tetragonal lithium aluminum ditelluride (space group #140) by DFT (PBEsol) -> frequency of the lowest Γ-point optical mode (negative values denote imaginary frequencies) -72.82 cm^-1
hexagonal titanium(II) sulfide (space group #187), +0.75% [1-100]/[0001] shear strain by r2SCAN meta-GGA -> frequency of the lowest Γ-point optical mode (negative values denote imaginary frequencies) 321.9 cm^-1
Ca8AgPd3 (space group P422) by PET-MAD-S 1.6 (machine-learned potential) -> frequency of the lowest Γ-point optical mode (negative values denote imaginary frequencies) -29.80 cm^-1
MgHgZn2Te4 (space group P-4m2), on the lattice of CdHgZn2Te4 by HSE06 hybrid DFT -> frequency of the lowest Γ-point optical mode (negative values denote imaginary frequencies) 30.62 cm^-1
triclinic Bi$_{3}$SbS$_{4}$Br$_{4}$ (space group #1) by rVV10 -> frequency of the lowest Γ-point optical mode (negative values denote imaginary frequencies) 31.51 cm^-1
Zn2HgBeTe4 (space group P-4m2) by HSE06 hybrid DFT -> frequency of the lowest Γ-point optical mode (negative values denote imaginary frequencies) 27.40 cm^-1
monoclinic Sc$_{6}$Lu$_{2}$InS$_{3}$ (space group #12) by DFT (PBEsol) -> frequency of the lowest Γ-point optical mode (negative values denote imaginary frequencies) 55.46 cm^-1
trigonal WMoSi$_{2}$C$_{4}$ (space group #156), uniaxial [0001] strain of +2%, laterally clamped by r2SCAN meta-GGA -> frequency of the lowest Γ-point optical mode (negative values denote imaginary frequencies) 77.17 cm^-1
MgLu2GeO6 (space group R3), -2.4% biaxial strain in the (0001) plane by DFT (PBEsol) -> frequency of the lowest Γ-point optical mode (negative values denote imaginary frequencies) 128.7 cm^-1, average electronic part of the relative permittivity 4.144, directionally averaged long-wavelength refractive index 2.036, refractive index difference n$_{e}$ − n$_{o}$ -0.028
2H delafossite copper(I) aluminate, +1.6% isotropic strain within the (10-10) plane by optB88-vdW -> frequency of the lowest Γ-point optical mode (negative values denote imaginary frequencies) 80.26 cm^-1
tetragonal copper zinc tin sulfide (space group #82), under uniaxial strain of +3% in the [001] direction by DFT (PBEsol) -> frequency of the lowest Γ-point optical mode (negative values denote imaginary frequencies) 79.13 cm^-1
monoclinic PbGe$_{2}$F$_{6}$ (space group #12) by PET-MAD-S 1.6 (machine-learned potential) -> frequency of the lowest Γ-point optical mode (negative values denote imaginary frequencies) 30.30 cm^-1